Calculated properties

Ti2VMoSe8 (Cm); rVV10; cell volume per atom 22 A^3/atom
In2Ga2N3As (R3m); MS0; cell volume per atom 16 A^3/atom
C10H9ClN2O (P-1); HSE06+D3; theoretical minimum vertical band gap 4.148 eV
Y5InN6 (P2/m); PET-MAD-S 1.6 (machine-learned potential); cell volume per atom 14 A^3/atom
HfScIr2 (P42/mmc); WC (remark: doubtful: it includes the strain energy of another functional's geometry); ΔHf -1.0 eV atom⁻¹
Cs2MnF6 (P-3m1), -1% (0001) biaxial strain; GGA-PBEsol; magnetic moment per atom 0.3 μ_B/atom
Zr4Pt4SnGeSi2 (Pm), +2.4% uniaxial strain along [001]; evGW@r2SCAN; theoretical minimum vertical band gap 1.503 eV
BiAs3Se6 (P21/m), (001) plane strained biaxially by +1.5%, remaining dimensions unchanged; HSE06; average nearest-neighbour interatomic distance 2.515 Å; distance from bismuth to the closest atom in its first coordination shell 2.750 Å; longest Bi–neighbour distance in the first coordination sphere 3.887 Å
SO2 (Cc); HSE06+D3; electron band mass 3.32 m₀
NbRuGe (P-6m2); PET-OMAD-S (machine-learned potential); cell volume per atom 15 A^3/atom
BiTeCl, nanosheet; GGA-PBEsol; mean 2D Young's modulus 28.95 N/m
Ag2CoNiAl4 (P4mm); GGA-PBEsol; softest optical mode frequency at q = 0 (negative if unstable) 61.82 cm⁻¹